Crystal  Space group  Case  Method  Remark  Energy to form one repeat length of step edge [meV]  Step energy per unit length [meV/Å]
nickel monoaluminide  #221  step (edge ∥ [011]) on the (100) surface (Al termination), unreconstructed, one layer high, from the vicinal (5 -1 1) surface with terraces 10.1 Å wide, second lowest-energy edge termination in PBEsol at midway chemical potentials, whose least coordinated atom is Al with 6 neighbours, stoichiometric  PBEsol  the same calculation in r2SCAN+rVV10 missed its lab check  413  101.9
ruthenium aluminide  #221  [1-11] step on the (110) surface, vicinal model: unreconstructed (4 3 -1), single-height steps, terrace width = 8.5 Å  LDA on rescaled PBEsol geometries  the same calculation in r2SCAN+rVV10 missed its lab check  838  163.4
nickel disilicide  -  A-type step on the (111) surface, C1 (fluorite), unreconstructed, vicinal plane: (223), terrace: 15.4 Å wide with a complete Si-Ni-Si top layer, step: one layer high and stoichiometric, edge: most stable in PBEsol at the centre of the chemical potential window, lowest coordination number: 5 (silicon)  LDA on rescaled PBEsol geometries  the same calculation in r2SCAN+rVV10 missed its lab check  774  204.0